First-principles data

In3GaP3As in P3m1, #156, neutral missing P atom (next to 4 In), periodic cell with 32 atoms by PBEsol (remark: doubtful) → net magnetic moment of the simulation cell (spin only) 0.427 Bohr magnetons, maximum local spin moment 0.031 Bohr magnetons
C15 NbCr2 in Fd-3m, #227 by LDA → density of states N(E) averaged over approximately EF ± 0.4 eV 1.124 states/eV per atom
BaBi3 in Pm-3m, (111) surface, 5.8 Å film by TASK (remark: doubtful) → density of states N(E) averaged over approximately EF ± 0.2 eV 0.347 states/eV per atom
ordered W0.75Mo0.25S2 in P-6m2, #187, neutral S-on-Mo antisite defect, 48-atom supercell, elemental reference states by rev-vdW-DF2 → formation enthalpy 5.90 eV
Ca2ScAg3 in P4/mmm, #123, neutral missing Ca atom, periodic cell with 24 atoms by r2SCAN → mean outward relaxation of the nearest neighbours around the defect -0.086 Å, maximum host-atom displacement Δr_max 0.422 Å
(10-10) V2W surface in P-3m1, #164, 7.3 Å thin film by v2-sregTM → density of states N(E) averaged over approximately EF ± 0.2 eV 1.242 states/eV per atom
antiperovskite Ba3SnO, Sn-site Ge, 1/7 substitution by PBEsol → theoretical E_LUMO − E_HOMO 0.000 eV
(010) Y3Si surface in Pnma, #62, 9.0 Å thin film by LDA → theoretical band gap Eg 0.00 eV
Sc2CoNiGa10 in P4/mmm, #123, neutral Sc-on-Ga antisite defect (next to 2 Co, 7 Ga and 2 Sc), 28-atom supercell, elemental reference states by PBEsol → formation enthalpy 0.04 eV
Pd7Ag2 in P-31m, #162 by EAM (force field) → single-crystal elastic constant C44 36.62 GPa, Poisson's ratio from the Hill-averaged bulk and shear moduli 0.384, longitudinal sound velocity vl (polycrystalline) 4.413 km s⁻¹, isotropic aggregate VS 1.918 km s⁻¹, ΘD (elastic) 260.7 K
YCo4Ga8 in I4/mmm, #139, neutral H in an interstitial position, periodic cell with 26 atoms by LDA → density of states N(E) averaged over approximately EF ± 0.4 eV 0.654 states/eV per atom
LaTl5Te4 in C2/m, #12 by HSE06 → atomic volume 38.8 Å^3/atom